Simulation summary

amorphous In-Ga-Zn oxide (In:Ga:Zn = 1:2:1), O atom (bonded to 1 In, 2 Ga and 1 Zn; 2.79 Å from the defect) at an O vacancy holding two H (charge +2; as one H on metal and a hydroxyl; the missing O was bonded to 1 In, 2 Ga and 1 Zn; nearest metals Zn at 1.8 Å, In at 2.0 Å, Ga at 2.4 Å, Ga at 2.8 Å and Ga at 3.2 Å) by DFT (r2SCAN) (remark: such values missed their lab check; a learned potential made the glass; includes a lasting rearrangement of the glass; the sign means little, as η is near 1) → ¹⁷O C_Q -2.61 MHz, asymmetry parameter η of the electric field gradient tensor 0.94
gas-phase reaction AlCl(OH)2 → Al(OH)2 + Cl by PBE0-D3(BJ) (remark: not checked against measurements) → BDE at 298 K 483.2 kJ/mol, entropy of reaction at 298 K and 1 bar 127 J/(mol K)
vacant O site near the boundary between non-crystalline Al2O3 and non-crystalline InGaZnO4, a-InGaZnO4 side, 3.9 Å from interface 2, local coordination 3 Ga + 1 Zn by hybrid DFT (HSE06) (remark: one site in one model; one charge is only metastable; the glass itself may hold the carrier; not converged with the cell's size; an unsure charge correction; a lower structure may be missing; this method missed its lab check) → thermodynamic charge-state transition energy (+2/0) measured from the valence band top of amorphous InGaZnO4 3.25 eV, (+2/0) charge transition level below the CBM of amorphous InGaZnO4 -0.63 eV, thermodynamic charge-state transition energy (+2/0) measured from the valence band top of amorphous Al2O3 3.16 eV, (+2/0) charge transition level below the CBM of amorphous Al2O3 2.28 eV
Ir(CH2CHCH)(CO)3 adsorbed on the Al/Ir-terminated IrAl(110) surface by rev-vdW-DF2 → max. C-O bond length (adsorbate) 1.19 angstrom
acid hydrolysis of the Si–Br bond in Si(SiH3)3–Br (a cluster model of halogen-etched silicon) by H3O⁺ in aqueous solution, 3 additional explicit H₂O, etchant at 1 mol L⁻¹, associative reaction path by LC-ωPBE-D3(BJ)/SMD//B3LYP-D4 (remark: this method missed its lab check; probably too high, as the hydronium must stay beside the bond) → Gibbs energy of the addition intermediate at 25 °C measured from the isolated reactants 63.0 kJ/mol, relative free energy of the product complex (PC) at 25 °C, with the sum of the isolated reactants set to zero 64.1 kJ/mol
amorphous ZrO2 between Pt(111) electrodes, Zr atom (bonded to 7 O at 2.06 to 2.40 Å; 4.8 Å into the amorphous ZrO2 from the electrode's outer plane) in a stack by DFT (r2SCAN) (remark: one small model of the interface) → Bader charge on Zr in the ground state 2.69 e, electron gain Δn at the core-hole site (bands within ~1 eV of E_F) 0.17
Ga-Zn-O in the amorphous phase (Ga:Zn at. ratio 5:1), Ga atom (neighbours O at 1.85, 1.88, 1.90 and 2.28 Å; nearest metal Ga at 2.91 Å; 4.4 Å from the defect) with the most spin in its sphere at an O vacancy holding one H (charge 0; as H on metal; the missing O was bonded to 3 Ga; nearest metals Ga at 1.8 Å, Ga at 1.9 Å, Ga at 2.3 Å, Ga at 2.9 Å and Ga at 3.3 Å) by HSE06 on r2SCAN geometries (remark: a learned potential made the glass; this form is never the stable one in HSE06) → l = 0 component of the spin population in the atom's PAW augmentation sphere 0.089 electrons, atomic p spin population (PAW sphere) 0.098 electrons, n_d↑ − n_d↓ in the atom's PAW sphere 0.015 electrons
In-Zn-O in the amorphous phase (In:Zn at. ratio 1:1), In atom (bonded to 6 O; 3.95 Å from the defect) at an O vacancy holding two H (charge +2; as one H on metal and a hydroxyl; the missing O was bonded to 3 In and 1 Zn; nearest metals Zn at 1.9 Å, In at 2.2 Å, In at 2.2 Å, In at 2.7 Å and Zn at 3.3 Å) by DFT (r2SCAN) (remark: such values missed their lab check, which had only other elements; a learned potential made the glass; the structure isn't a minimum in HSE06) → ¹¹⁵In quadrupolar coupling constant C_Q -171 MHz, asymmetry parameter η of the electric field gradient tensor 0.22